formula  symmetry  case  method  remark  cell spin magnetic moment [μ_B]  maximum spin magnetic moment on a single atom [μ_B]
Ag2SO3  P21/c  Bi substituting for S, 1 in 8  DFT-PBEsol  doubtful: the moment doesn't fit the electron count, so bands are partly filled on this k-mesh  0.826  0.088
In₃GaAs₄  P-4m2, #115  neutral native As interstitial, 32 atoms per supercell  DFT-r2SCAN  doubtful: the moment doesn't fit the electron count, so bands are partly filled on this k-mesh  0.706  0.133
In₆GaN₂As₅  Cm, #8  Ti at the In position (site 2 of 6), 1 of 18 replaced  HISS  -  0.901  0.853
YAlGeO₅  Pbam, #55  N at the O position (next to 2 Ge), 1 of 20 replaced  DFT-PBEsol  -  1  0.467
alpha-PbO  P4/nmm  Lu substituting for Pb, 1 in 16  rVV10  doubtful: the moment doesn't fit the electron count, so bands are partly filled on this k-mesh  0.852  0.046
Na₂GeS₃  P2₁/c, #14  Ga at the Ge position, Ga doping level: 25%  DFT-r2SCAN  -  0.944  0.309
melilite-type Sr₂ZnGe₂OS₆  -  Bi at the S position (next to 1 Ge), 1 of 12 replaced  PBEsol+D3(BJ)  doubtful: the moment doesn't fit the electron count, so bands are partly filled on this k-mesh  0.501  0.317
Ba₅B₄O₁₀F₂  C2/c, #15  Be at the B position (site 2 of 2), 1 of 8 replaced  v2-sregTM  -  1.036  0.416